Crystal, System, Functional, Remark, Energy of the -1/-3 transition level relative to the valence-band edge of InAs [eV]
arsenic vacancy (V_As) close to the interface of indium-terminated InAs(001) with Al2O3, "2.0 Å into the InAs from interface 1, the upper cation-terminated (001) face of InAs against Al2O3, at a site bonded to 4 In", TASK, one site in one model; one charge is only metastable; includes a wider rearrangement of the stack; the defect moves or rebonds away from this site; not converged with the cell's size; the same calculation in HSE06 missed its lab check, 1.49